Calculated properties

α-cristobalite SiO₂(101) at a hydroxyl coverage of 4.9 nm⁻² (one OH per silanol Si), reaction O-WF5* + MeOH → O-WF4(OMe)* + HF (co-reactant's ligand exchange; following O-H* + WF6 → O-WF5* + HF; the grafted W is bonded to one O of the surface), 1.63 nm² cell by HSE06-D3(BJ)//r²SCAN+rVV10 (remark: r2SCAN+rVV10 missed its lab check on barriers) → ΔE‡ relative to the adsorbed reactants 1.12 eV, ΔE‡ relative to separated reactants 0.29 eV, ΔE‡_rev (adsorbed products → TS) 0.95 eV